Simulation summary

Crystal, Symmetry, Theory, Result
Ba3AsBr2, #71, r2SCAN+rVV10, nearest-neighbour bond length d(Ba–As) 3.20 angstrom; nearest-neighbour bond length d(Ba–Br) 3.31 angstrom
K2Sr2NpO6, C2/m, DFT (r2SCAN), nearest-neighbour bond length d(Np–O) 2.07 angstrom; nearest-neighbour bond length d(Sr–O) 2.48 angstrom; nearest-neighbour bond length d(K–O) 2.74 angstrom
Ba3CeScS6, #167, r2SCAN+rVV10, nearest-neighbour bond length d(Sc–S) 2.60 angstrom; nearest-neighbour bond length d(Ce–S) 2.85 angstrom; nearest-neighbour bond length d(Ba–S) 3.17 angstrom
Sc3RuGe3, #12, DFT (r2SCAN), nearest-neighbour bond length d(Ru–Ge) 2.37 angstrom; distance between nearest germanium atoms 2.54 angstrom; nearest-neighbour bond length d(Sc–Ge) 2.78 angstrom
Ba4Zn, #139, DFT (r2SCAN), nearest-neighbour bond length d(Ba–Zn) 3.55 angstrom; distance between nearest barium atoms 3.80 angstrom
K3PO3Se, #11, DFT (r2SCAN), nearest-neighbour bond length d(P–O) 1.53 angstrom; nearest-neighbour bond length d(P–Se) 2.27 angstrom; nearest-neighbour bond length d(K–O) 2.63 angstrom
Y2ZrAu6, #12, DFT (r2SCAN), distance between nearest gold atoms 2.92 angstrom; nearest-neighbour bond length d(Y–Au) 2.95 angstrom; nearest-neighbour bond length d(Zr–Au) 2.95 angstrom
Pr2GaSbO7, #74, DFT (r2SCAN), nearest-neighbour bond length d(Sb–O) 1.99 angstrom; nearest-neighbour bond length d(Ga–O) 2.01 angstrom; nearest-neighbour bond length d(Pr–O) 2.26 angstrom
MgSbS2I, #12, r2SCAN+rVV10, nearest-neighbour bond length d(Sb–S) 2.46 angstrom; nearest-neighbour bond length d(Mg–S) 2.58 angstrom; nearest-neighbour bond length d(Mg–I) 2.80 angstrom
Rb3Np2PuSe6, #12, r2SCAN+rVV10, nearest-neighbour bond length d(Pu–Se) 2.94 angstrom; nearest-neighbour bond length d(Np–Se) 2.95 angstrom; nearest-neighbour bond length d(Rb–Se) 3.43 angstrom
Ti2GaSi, #38, DFT (r2SCAN), nearest-neighbour bond length d(Ga–Si) 2.45 angstrom; nearest-neighbour bond length d(Ti–Ga) 2.59 angstrom; nearest-neighbour bond length d(Ti–Si) 2.59 angstrom
Sr2CaPd4Bi3, #115, r2SCAN+rVV10, nearest-neighbour bond length d(Pd–Bi) 2.67 angstrom; nearest-neighbour bond length d(Ca–Pd) 2.84 angstrom; nearest-neighbour bond length d(Sr–Pd) 3.47 angstrom
Cs3Sc2NpTe6, C2/m, r2SCAN+rVV10, nearest-neighbour bond length d(Sc–Te) 2.98 angstrom; nearest-neighbour bond length d(Np–Te) 3.14 angstrom; nearest-neighbour bond length d(Cs–Te) 3.69 angstrom
Nb2VRu5, Pbam, DFT (r2SCAN), nearest-neighbour bond length d(V–Ru) 2.48 angstrom; nearest-neighbour bond length d(Nb–Ru) 2.60 angstrom
AmS, #225, DFT (r2SCAN), nearest-neighbour bond length d(Am–S) 2.89 angstrom
CuMg(SO4)2, #14, r2SCAN+U, nearest-neighbour bond length d(S–O) 1.46 angstrom; nearest-neighbour bond length d(Cu–O) 1.91 angstrom; nearest-neighbour bond length d(Mg–O) 2.01 angstrom
Ti4Pd2Pt3, #12, DFT (r2SCAN), nearest-neighbour bond length d(Ti–Pt) 2.62 angstrom; nearest-neighbour bond length d(Ti–Pd) 2.69 angstrom
C16H18N2O3S, #2, r2SCAN+rVV10, nearest-neighbour bond length d(C–H) 1.08 angstrom; nearest-neighbour bond length d(C–O) 1.22 angstrom; nearest-neighbour bond length d(C–N) 1.32 angstrom; distance between nearest carbon atoms 1.39 angstrom; nearest-neighbour bond length d(C–S) 1.74 angstrom
Ce2Ni3BeSi4, #115, DFT (r2SCAN), nearest-neighbour bond length d(Ni–Si) 2.31 angstrom; nearest-neighbour bond length d(Be–Si) 2.34 angstrom; nearest-neighbour bond length d(Ce–Si) 3.03 angstrom
BaPbCl4, #123, r2SCAN+rVV10, nearest-neighbour bond length d(Pb–Cl) 3.04 angstrom; nearest-neighbour bond length d(Ba–Cl) 3.13 angstrom
TaPt6Cu, #123, DFT (r2SCAN), nearest-neighbour bond length d(Pt–Cu) 2.76 angstrom; distance between nearest platinum atoms 2.76 angstrom; nearest-neighbour bond length d(Ta–Pt) 2.76 angstrom
SrY5Mg6, Immm, DFT (r2SCAN), nearest-neighbour bond length d(Y–Mg) 3.28 angstrom; nearest-neighbour bond length d(Sr–Mg) 3.43 angstrom
YSc2Ga6, #191, DFT (r2SCAN), distance between nearest gallium atoms 2.41 angstrom; nearest-neighbour bond length d(Sc–Ga) 3.02 angstrom; nearest-neighbour bond length d(Y–Ga) 3.05 angstrom
Y2ZrCu, #123, DFT (r2SCAN), nearest-neighbour bond length d(Y–Cu) 3.00 angstrom; nearest-neighbour bond length d(Y–Zr) 3.39 angstrom